Crystal	System	Functional	Remark	Energy change of the surface reaction, each species adsorbed on its own [eV]
the reaction CH3C(O)2CHC(CH)O* + O* → CH3C(O)2CHC(C)O* + OH* on Ir(100)	-	RPBE//rev-vdW-DF2	not checked against measurements	-0.24
CH3CH2CH2CH3* dissociation to CH3CH2CH2CH2* + H* at the (100) surface of rhodium	-	rev-vdW-DF2	not checked against measurements	-0.04
PH* → H* + P* on tetragonal MoSi2(110) (Mo/Si-terminated)	-	RPBE//rev-vdW-DF2	not checked against measurements	-0.69
surface reaction CH3CH2OH(ads) → CH2CH2OH(ads) + H(ads) on Mo(110) precovered with 2.3 ethylcyclopentadienyl groups per nm²	lateral cell area: 1.75 nm²	rev-vdW-DF2	not checked against measurements	-0.18
cleavage of AlI4* into AlI3* and I* on Al/Cu-terminated η2-CuAl(001) (setting with b shortest and a longest)	-	rev-vdW-DF2	this method puts whole depositions too far uphill	-0.10
O atom transfer from adsorbed CH3O to the Al-terminated NiAl(100) surface, leaving CH3*	-	RPBE//rev-vdW-DF2	not checked against measurements	-1.26
reaction Al(CH3CH(CH2)CH3)(N(CH3)2)* → Al(CH3CH(CH2)CH3)* + N(CH3)2* on Al-terminated D023-ZrAl3(110)	-	RPBE//rev-vdW-DF2	this method puts whole depositions too far uphill	-0.19
the reaction AlH(CH3)2* → AlH(CH3)* + CH3* on Al/Ru-terminated RuAl(110)	-	RPBE//rev-vdW-DF2	this method puts whole depositions too far uphill	-0.29